Calculated properties

[r2SCAN+rVV10] Cd5TeSe4 in P3m1, C_{i}: partial atomic volume of a single added C atom = -13.9 Å3, ΔM_tot of the cell on adding one C atom = 0.00 μB
[r2SCAN+rVV10] CdAsP in P41212: average surface energy γ_avg of the Wulff particle = 0.69 J/m2, area fraction of the dominant facet family in the Wulff shape = 23 %, Wulff shape flatness = 1.08, equilibrium crystal shape (ECS) elongation = 1, ECS sphericity = 0.95, E_f of a 5 nm nanoparticle = 0.013 eV/atom
[PBEsol] CoCu47Sn16 in Cm: ρ = 9.30 g/cm^3, energy above the lowest-energy combination of other phases = 19 meV per atom, electronic DOS g(E_F) = 0.30 per eV per atom
[BEEF-vdW] Ag4Zn3Al2 in P-1: magnetic moment per atom = 0.00 Bohr magnetons per atom
[r2SCAN+rVV10] Ba2BiSbO6 in R-3, (0001) slab: surface formation energy = 0.97 J/m2
[r²SCAN] barium iron arsenide in I4/mmm: magnetic moment per atom = 0.00 Bohr magnetons per atom
[r²SCAN] Sc8NiCu2 in C2/m: ρ = 4.10 g/cm^3, energy above the lowest-energy combination of other phases = 19 meV per atom, atomization energy per atom = 4.25 eV/atom, electronic DOS g(E_F) = 0.57 per eV per atom
[r²SCAN] LuTa3O9 in P21/m: B_0 = 218 GPa
[vdW-DF-cx] PdS in R-3m: magnetic moment per atom = 0.00 Bohr magnetons per atom
[r²SCAN] YHf3N4 in P63/mmc, single copper impurity atom: enthalpy of solution of Cu = 1.58 eV, solution energy of Cu at the solubility limit = 1.58 eV, change in supercell volume due to one Cu atom = 0.0 Å3, enthalpy of solution at saturation relative to that from the pure element = 0.00 eV
[r²SCAN] Ge5Te6 in P-31c: average volume per atom = 31.3 Å³/atom
[r²SCAN] Sr2Pt7Ga12 in P-6, Cl_{i} (remark: with the framework broken): binding energy of a single interstitial Cl atom = 0.07 eV
[HSE06] LiSrSb in Pnma: computed E_g^dir = 1.21 eV, computed E_g^SOC = 1.03 eV
[r2SCAN+rVV10, without spin-orbit coupling, at 300 K] CdZnSe2 in P-4m2: electron DOS mass = 0.11 m_e, DOS effective mass m_d* for holes = 1.29 m_e
[r²SCAN] MnHf15O32 in P1 (remark: the magnetic order is undecided): magnetic moment per atom = 0.06 Bohr magnetons per atom
[HSE06 with spin-orbit coupling where it matters, at 300 K] BiInTeO6 in P-31c: density of states effective mass for electrons m_de with the HSE06 hybrid functional = 0.49 m_e
[r²SCAN] samarium(III) metaphosphate in C2221: elastic shear modulus = 36 GPa, elastic modulus = 94 GPa
[r²SCAN] FePt15Se16 in Fmm2: average volume per atom = 21.6 Å³/atom
[r2SCAN+rVV10] SrZn(CO3)2 in R-3: average volume per atom = 11.4 Å³/atom
[r2SCAN+rVV10] Co8Pt in Cmcm, (100) slab: surface formation energy = 2.77 J/m2
[r²SCAN] La3Ru2Sn3 in C2/m: magnetic moment per atom = 0.00 Bohr magnetons per atom
[r²SCAN] Ta3SiC2 in P63/mmc: heat of formation = -0.57 eV/atom
[LDA] Bi8SnGe7Se20 in P3m1: average volume per atom = 24.7 Å³/atom
[r2SCAN+D4] BiSbS3 in Pnma: heat of formation = -0.38 eV/atom
[r2SCAN+rVV10] CuAl3As2Se2 in P-4m2: average volume per atom = 22.0 Å³/atom
[r2SCAN+rVV10] Zr2NiAl3 in R-3m, (20-25) slab: work function φ = 3.96 eV
[r²SCAN] La2YAs2 in R-3m: elastic shear modulus = 30 GPa, elastic modulus = 75 GPa
[r²SCAN] LaSnGe in Cmcm: computed bandgap energy = 0.00 eV
[r²SCAN] Y2Pd5Ga5 in Pmmm: mean energy for a set of vacant lattice sites = 1.07 eV
[r²SCAN] In2SeS2 in I41md: computed E_g^dir = 2.15 eV
[r²SCAN] Zr9O2N4 in P-3c1, (10-11) slab: surface formation energy = 2.10 J/m2
[r²SCAN] BaGaBi2 in Cmcm: magnetic moment per atom = 0.00 Bohr magnetons per atom